Simulation summary

When O/Pt(111) at -3.5% strain is calculated with PET-MAD (a learned potential), the O adatom adsorption energy (1/4 ML) is -1.83 eV, the ΔE_ads(O, 1/4 → 1/2 ML) is -0.868 eV, the differential Ead of O (θ from 1/2 to 1 ML) is 0.531 eV and the out-of-plane O vibration frequency at 1/4 monolayer is 495 cm⁻¹.

When O/Ir(111) at +5% strain is calculated with PET-MAD (a learned potential), the O adatom adsorption energy (1/4 ML) is -3.28 eV, the ΔE_ads(O, 1/4 → 1/2 ML) is -2.45 eV, the differential Ead of O (θ from 1/2 to 1 ML) is -1.68 eV and the out-of-plane O vibration frequency at 1/4 monolayer is 387 cm⁻¹.